Computed values

Calculations on the aqueous cleavage of the Si-N bond of Si(NHSiH3)2(OH)-NHSiH3 (a cluster model of silicon nitride) by NH2OH (by its O) (3 further explicit waters, etchant at 1 mol/L, associative path) with ωB97M-V/C-PCM//B3LYP-D4 (remark: this method missed its lab check; the change with temperature is unreliable; ωB97M-V's Si-N barriers are far below those from measured etch rates) yield a log₁₀(k_TST/s⁻¹) per bond (80 °C, [etchant] = 1 M) of 0.3.

Calculations on an O atom (bonded to 1 In, 2 Ga and 1 Zn; 3.13 Å from the defect) at an O vacancy (charge 0; the missing O was bonded to 3 In and 1 Ga; nearest metals In at 1.8 Å, In at 2.0 Å, In at 2.2 Å, Ga at 2.4 Å and Ga at 3.3 Å) in am-InGaZnO₄ with LAK on r²SCAN geometries (remark: such values missed their lab check; a learned potential made the glass) yield a ¹⁷O quadrupole coupling C_Q (eQV_zz/h) of 2.19 MHz.

With r²SCAN+rVV10, we obtain for the etch step *AlF2 + HF(g) → *AlF2-F + H (on 1 O) (HF splitting its H-F bond; once the site has reacted with 2 HF) on bare α-Al2O3(0001) (1.37 nm² cell) a reaction ZPE change, ΔZPE_rxn (product minus separated reactants) of 0.09 eV.

With r²SCAN + one-dimensional multiphonon theory with HSE06 coupling, we obtain for Li on Hf's site in monoclinic HfO2 (space group P21/c) (net spin 0 μB at charge -1 and 1 μB at charge -2, in a metastable form at charge -2) (remark: one charge is never the lowest (negative U); the carrier changes its orbital on the way; one vibration describes it poorly; the host also self-traps holes; from an extrapolated curve; other routes probably dominate; such values missed their lab check badly, and real capture can be far faster) a hole trapping cross-section at 300 K, direct multiphonon mechanism, trap charge -2 before capture of 7.2e-22 cm².

Calculations on an ordered monolayer of the phosphonic acid C12H27O3P (R-PO(OH)2 → RPO3* + H2, R = dodecyl) on bare Cu(111) (3.64 molecules per nm², 1 per cell) with optB88-vdW on rev-vdW-DF2 geometries (remark: this kind of calculation missed its lab check; such changes were mostly too negative; noisy by about 0.05 eV) yield a coating-induced work function change of -0.71 eV.

With r²SCAN+rVV10, we obtain for La in place of Hf paired with a vacancy of O at the 180° domain wall on (100) in polar orthorhombic (Pca21) Hf0.5Zr0.5O2 (with the tetragonal pattern reversed and the polar layers in register, cations ordered in planes that alternate along c, charge +1, defect at (0, 0, 0) and (-0.25, -0.25, 0.25) of the non-polar parent's cell, 3-fold O site, one defect per 51 Å² of wall) a shortest bond length of La at its most favorable position at the domain wall of 2.24 Å, a q_Bader(La) at the most stable domain-wall site of 2.12 e, a shortest La bond length in the preferred domain of 2.26 Å and a Bader charge on La in the energetically favoured domain of 2.11 e.

Calculations on the gas-phase dissociation Ga(EtCp)Me2 → Ga(EtCp)Me + CH3 with B2GP-PLYP-D3(BJ)//ωB97X-D3(BJ) (remark: not checked against measurements) yield a bond dissociation energy (BDE) at 0 K of 3.11 eV.

Calculations on gaseous RuOF3⁺ (triplet, cation of: trifluorooxoruthenium) with ωB97X-D3(BJ) yield a charge on the Ru atom from Hirshfeld population analysis (HPA) of 1.26 e, a charge on the O atom from Hirshfeld population analysis (HPA) of -0.03 e, a charge on each fluorine atom by Hirshfeld partitioning of -0.08 e, a Hirshfeld ρs(Ru) of 1.21, a Hirshfeld ρs(O) of 0.27 and a spin population (Hirshfeld) of each fluorine atom of 0.17.

Calculations on the reaction O-H* + MoOF4 → O-MoOF3* + HF on OH-terminated amorphous Ta₂O₅ (4.7 OH nm⁻²) (1.27 nm² supercell) with ωB97M-V//r²SCAN+rVV10 (remark: r2SCAN+rVV10 missed its lab check on barriers; a lower path may exist; a proton moves first, over the path's highest saddle; one patch of a glass that a learned potential made; the slab has a lower form) yield a transition-state energy (relative to the separated reactants, after a proton's move) of -1.22 eV and a transition-state energy of a proton's move on adsorption (relative to the separated reactants) of -1.11 eV.

Calculations on WO₂Cl₂* + SiH₃* → WO₂Cl* + SiH₃Cl* on W(110) with harmonic transition-state theory on optB88-vdW//rev-vdW-DF2 (remark: the same calculation in rev-vdW-DF2 missed its lab check on barriers; a pose with a barely broken bond is lower) yield a log10(kf/s⁻¹) at 200 °C, per site at unit coverages of 1.1, a log10(kf/s⁻¹) at 300 °C, per site at unit coverages of 3.2 and a log10(kf/s⁻¹) at 400 °C, per site at unit coverages of 4.7.

With RPBE on rescaled r²SCAN geometries, we obtain for a freestanding 4.97 nm (111) film of nickel silicide (NiSi₂) (space group Fm-3m) (48 atomic planes, both surfaces ending in Si 0.78 Å above the adjacent Ni plane as cut) a DOS at EF of 0.305 states/(eV atom).

Calculations on the fragmentation of surface-bound Mo(CO)₂ into surface-bound Mo(CO) and CO on the (001) face of beta-Mo₂N terminated by molybdenum and nitrogen with RPBE//rev-vdW-DF2 (remark: this method puts whole depositions too far uphill; the surface itself rearranges) yield a reaction energy E_rxn, non-interacting separate adsorbates of 0.86 eV.

With scalar-relativistic r²SCAN, we obtain for an isolated K⁰–Br⁰ atom pair (minimum-energy electronic state among those found) a HOMO energy at 1.1 Å of -2.72 eV, a HOMO energy at 1.2 Å of -2.90 eV, a HOMO energy at 1.3 Å of -2.90 eV, a HOMO energy at 1.4 Å of -2.64 eV, a HOMO energy at 1.5 Å of -2.62 eV and a HOMO energy at 1.6 Å of -2.75 eV.

Calculations on the reaction O-H* + HfCp2Cl2 → O-Hf(C5H5)Cl2* + CpH (HfCp2Cl2 = dichlorobis(cyclopentadienyl)hafnium) on SiOCH, modeled as methylated amorphous SiO₂ with 2.8 Si-CH₃ and 1.4 OH per nm² (1.45 nm² supercell) with ωB97M-V//r²SCAN+rVV10 (remark: r2SCAN+rVV10 missed its lab check on barriers; a lower path may exist; one patch of a glass that a learned potential made; the slab may have a lower form) yield an activation energy from the adsorbed state of 1.39 eV and a transition-state energy relative to the separated reactants of 0.42 eV.

Calculations on an O atom (bonded to 1 In and 3 Ga at 1.92 to 2.26 Å) in amorphous In-Ga-Zn oxide (In:Ga:Zn = 1:2:1) (defect-free, quenched sample 1) with r²SCAN (remark: such values missed their lab check; a learned potential made the glass) yield a ¹⁷O quadrupole coupling C_Q (eQV_zz/h) of 2.04 MHz and a quadrupole asymmetry parameter η of 0.80.

With binary-encounter-Bethe (BEB) theory on Hartree-Fock orbitals with an ωB97M-V threshold, we obtain for gaseous Mo(PhEt)(CO)3 (name: tricarbonyl(ethylbenzene)molybdenum) (remark: not checked against measurements; Hartree-Fock's electronic state may differ from DFT's) a total ionisation cross section σ_ion for 50 eV electrons of 28.0 Å², a total ionisation cross section σ_ion for 70 eV electrons of 30.2 Å², a total ionisation cross section σ_ion for 100 eV electrons of 30.0 Å², a total ionisation cross section σ_ion for 200 eV electrons of 24.4 Å², a total ionisation cross section σ_ion for 500 eV electrons of 14.6 Å² and a total ionisation cross section σ_ion for 1000 eV electrons of 8.96 Å².

With rev-vdW-DF2 with HSE06 band edges, we obtain for Re incorporated on the Mo sublattice in 3R-MoS₂ (space group R3m) (each chemical potential set to the energy per atom of the pure element) (remark: not checked against measurements) a defect formation energy with EF halfway between the VBM and CBM of 1.66 eV and a preferred defect charge q with the electron chemical potential at mid-gap of 1 e.

With PBE0-D3(BJ)//ωB97X-D3(BJ), we obtain for dissociative electron capture by ReI to give Re + I⁻ in the gas phase (remark: not checked against measurements; a ground state's spin is unsure) a reaction threshold energy from thermochemistry at 0 K of -0.66 eV.

Calculations on the gas-phase ion-pair formation e⁻ + HfCp2Br2 → HfCp2Br⁺ + Br⁻ + e⁻ with B2GP-PLYP-D3(BJ)//ωB97X-D3(BJ) (remark: not checked against measurements) yield a reaction threshold energy from thermochemistry at 0 K of 6.72 eV.

With r²SCAN+rVV10, we obtain for the etch step F2(g) → F (on 1 In and 1 O) + F (on 2 In) (F2 breaking its F-F bond) on pristine bixbyite In₂O₃(111) (1.78 nm² surface cell) (remark: not checked against measurements) an energy of adsorption before reaction (negative = favourable) of -0.46 eV and an E(product) − E(separated reactants) of -2.99 eV.

With r²SCAN, we obtain for the (10-14) twin boundary in WC-type WC a minimum C-C internuclear distance of 1.47 Å, a shortest C–W interatomic distance of 2.07 Å and a minimum W-W internuclear distance of 2.58 Å.

With r²SCAN+rVV10, we obtain for zinc blende AlN with Zn on 25% of the cation sites and Ta on 12.5% of the cation sites (stress-free, one quasi-random Al30Zn12Ta6N48 cell) (remark: not checked against measurements) a unit-cell edge length a of 4.477 Å.

With rev-vdW-DF2, we obtain for solid Zn4(C6H10NO2)4(Me)4 (C6H10NO2 has SMILES O=C([O-])N1CCCCC1) (2 formula units per primitive cell of the P42/n molecular crystal) a density of 1.554 g cm⁻³, a lattice constant a of 14.374 Å and a lattice constant c of 8.628 Å.

With rev-vdW-DF2, we obtain for the band of the bend of OH bonded to Sn (6 modes per cell) on hydroxylated rutile SnO2(110), with 4.7 terminal OH and 4.7 bridging OH per nm² (cell area 1.3 nm²) (remark: such values missed their lab check in r2SCAN+rVV10) an intensity-weighted centroid of the harmonic frequencies of 922 cm⁻¹.

With rev-vdW-DF2, we obtain for CNC(CH2)NC adsorbed on Ni(111) a sum of net atomic Bader charges over the adsorbate of -0.73 e, a work function change upon adsorption at one adsorbate per 0.85 nm² of -0.38 eV and a highest harmonic wavenumber of the adsorbate of 3201 cm⁻¹.

With ωB97M-V/SMD//B3LYP-D4 with no outer waters, we obtain for [ZrCl₂(OH)₃(H₂O)]⁻ in aqueous solution (S = 0 state in an octahedral environment) an intrinsic atomic orbital (IAO) charge of the Zr atom of 1.53 e, a mean IAO charge of the coordinated chlorine atoms of -0.63 e, an average intrinsic atomic orbital (IAO) charge per OH ligand of -0.47 e, a sum of IAO atomic charges over the coordinated water molecule of 0.16 e and a maximum hydrogen IAO charge of 0.435 e.

Calculations on the gas-phase dissociative electron attachment e⁻ + AlBr3(SMe2) → AlBr2(SMe2) + Br⁻ with ωB97M-V//ωB97X-D3(BJ) (remark: not checked against measurements) yield a reaction threshold energy from thermochemistry at 0 K of 1.28 eV.

With LDA, we obtain for AlN with dual cation substitution by Zn (4.17%) and Ti (4.17%) in the layered-hexagonal (h-BN-type) phase, layers held planar (σ = 0, single SQS configuration, Al₄₄Zn₂Ti₂N₄₈) (remark: not checked against measurements) an E − Ewz of 163.0 meV per formula unit.

With rev-vdW-DF2//r²SCAN+rVV10, we obtain for the reaction N-H* + Zr(NEtMe)4 → N-Zr(NEtMe)3* + HNEtMe (first ligand exchange) on β-phase Si₃N₄(0001) with surface group densities of 6.0 nm⁻² (NH₂) and 6.0 nm⁻² (NH) (1.50 nm² surface cell) (remark: r2SCAN+rVV10 missed its lab check on barriers; includes a rearrangement after desorption) a ΔE‡_overall, largest rise from any state to a subsequent one, desorption step included of 0.76 eV.

With HSE06 on r²SCAN geometries, we obtain for boron-doped 4H-SiC (P6_3mc) with [B_Si] = 7.6×10²⁰ cm⁻³ (1.56% of that sublattice) (neutral dopants periodically arranged on hexagonal sites (4 C neighbors, symmetry 3m), undoped lattice constants from r2SCAN, SOC omitted) (remark: this method missed its lab check; another form is close in energy, and other methods may prefer it) a calculated doped-minus-undoped band gap difference using the host-like band edges of -0.078 eV.

Calculations on the band of the Ge-Si stretch of SiH3 bonded to Ge (mixed with the motion of the slab's own bonds; one mode per cell) at the reacting site after the step Si2H6(g) → SiH3* + SiH3* (at the two atoms of one dimer (bare Si and bare Ge)) on otherwise H-passivated Si(001)-(2×1) surface (cell area 2.4 nm²) with rev-vdW-DF2 (remark: the product may have lower forms) yield an ω_harm of 340 cm⁻¹.

With r²SCAN+rVV10, we obtain for Si(nPr)Cl3 adsorbed on amorphous Si2N2O with 1.7 NH2, 3.4 OH and 3.4 NH per nm² (adsorbed as the whole molecule, 0.85 per square nanometre) (remark: one small patch, and a learned potential made the glass; the surface is metastable, as it has a lower form) a surface preparation energy (distortion to the adsorption geometry) of 0.02 eV, a deformation energy of the adsorbate of 0.01 eV, a ΔE_int of the deformed adsorbate and slab of -0.67 eV and a non-local dispersion part of the adsorption energy of -0.42 eV.